| Compound | Space group | Case | Theory | Remark | Result |
|---|---|---|---|---|---|
| single Zn atom on freestanding GaSe monolayer with one Se vacancy in the top Se layer | - | - | RPBE on r²SCAN+rVV10 geometries | the same calculation in r2SCAN+rVV10 missed its lab check; may not be converged; a lower state that displaces an atom of the sheet isn't counted | E_ads at the most favorable site, referenced to the isolated atom, positive for binding -0.11 eV; most favorable site energy, adatom on the perfect sheet as reference 0.00 eV |
| Rh single atom on a free-standing 1H-TaS2 monolayer with a single O-for-S substitution in the top S layer | - | - | r²SCAN+rVV10 on rev-vdW-DF2 geometries | this method missed its lab check; noisy, as this method makes the sheet falsely magnetic | E_ads at the most favorable site, referenced to the isolated atom, positive for binding 5.14 eV; energy at the penetration transition state, referenced to the free atom -1.68 eV; most favorable site energy, adatom on the perfect sheet as reference -1.17 eV; energy of the penetration transition state referenced to the adatom on the pristine sheet 2.29 eV |
| one Sn atom on free-standing pristine monolayer 1T-TiS2 | - | - | rev-vdW-DF2 on r²SCAN+rVV10 geometries | the same calculation in r2SCAN+rVV10 missed its lab check | E_ads at the most favorable site, referenced to the isolated atom, positive for binding 3.52 eV; energy at the penetration transition state, referenced to the free atom 0.72 eV |
| one W atom on free-standing monolayer 1H-WSe2 with a vacancy of one W and all its six Se neighbours | - | - | HSE06+rVV10 on r²SCAN+rVV10 geometries | the same calculation in r2SCAN+rVV10 missed its lab check; the empty opening is metastable | E_ads at the most favorable site, referenced to the isolated atom, positive for binding 8.26 eV; energy at the penetration transition state, referenced to the free atom -7.58 eV; most favorable site energy, adatom on the perfect sheet as reference -7.09 eV; energy of the penetration transition state referenced to the adatom on the pristine sheet -6.40 eV |
| cubic Ir | Fm-3m | Al_Ir–Al_Ir defect pair, 108-atom host supercell | r²SCAN | this method missed its lab check on indium's pairs in Cu and Ag | Eb of the most stable configuration found (Eb > 0 for attraction) -0.063 eV |
| single Cr atom on free-standing monolayer 1H-MoS2 doped with O at both S sites of one column | - | - | HSE06+rVV10 on r²SCAN+rVV10 geometries | the same calculation in r2SCAN+rVV10 missed its lab check | E_ads at the most favorable site, referenced to the isolated atom, positive for binding 1.44 eV; most favorable site energy, adatom on the perfect sheet as reference -0.23 eV |
| isolated Fe atom on defective free-standing ML 1H-WSe2 (one V_Se, upper Se sublayer) | - | - | rev-vdW-DF2 on r²SCAN+rVV10 geometries | the same calculation in r2SCAN+rVV10 missed its lab check | E_ads at the most favorable site, referenced to the isolated atom, positive for binding 3.69 eV; energy at the penetration transition state, referenced to the free atom -0.92 eV; most favorable site energy, adatom on the perfect sheet as reference -2.16 eV; energy of the penetration transition state referenced to the adatom on the pristine sheet 0.62 eV |
| one Ti atom on a free-standing octahedral (1T) ZrS2 monolayer missing one S atom from its upper face | - | - | RPBE on r²SCAN+rVV10 geometries | the same calculation in r2SCAN+rVV10 missed its lab check; a lower state that displaces an atom of the sheet isn't counted; a site away from the opening is lower | E_ads at the most favorable site, referenced to the isolated atom, positive for binding 4.63 eV; most favorable site energy, adatom on the perfect sheet as reference -0.04 eV |
| Sn single atom on freestanding 1H-MoS2 (monolayer) with a 21.8° tilt grain boundary of 5-7 dislocation cores and S-S bonds | - | - | r²SCAN+rVV10 | this method missed its lab check | E_ads at the most favorable site, referenced to the isolated atom, positive for binding 2.57 eV; formation energy at the most stable site, referenced to bulk Sn 0.82 eV; most favorable site energy, adatom on the perfect sheet as reference -1.38 eV |
| one Ca atom on free-standing monolayer 1H-MoS2 with two S vacancies, one in each face and as close as they can be | - | - | r²SCAN+rVV10 | this method missed its lab check | E_ads at the most favorable site, referenced to the isolated atom, positive for binding 3.90 eV; energy at the penetration transition state, referenced to the free atom 2.13 eV; formation energy at the most stable site, referenced to bulk Ca -1.66 eV; formation energy of the pass-through transition state, referenced to bulk Ca 4.37 eV; most favorable site energy, adatom on the perfect sheet as reference -2.13 eV; energy of the penetration transition state referenced to the adatom on the pristine sheet 3.89 eV |
| single Fe atom on freestanding pristine monolayer 1T-TiS2 | - | - | RPBE on r²SCAN+rVV10 geometries | the same calculation in r2SCAN+rVV10 missed its lab check | E_ads at the most favorable site, referenced to the isolated atom, positive for binding 3.76 eV; energy at the penetration transition state, referenced to the free atom -1.92 eV |
| cubic Cu | Fm-3m | pair of substitutional tungsten (replacing copper) and interstitial hydrogen atoms, 108-site supercell, pair separation 1.81 Å, 3 common host neighbors, H coordinated by 3 Cu | RPBE on rescaled r²SCAN geometries | not checked against measurements; may not be converged with the k-mesh | binding energy (positive for attraction) 0.070 eV |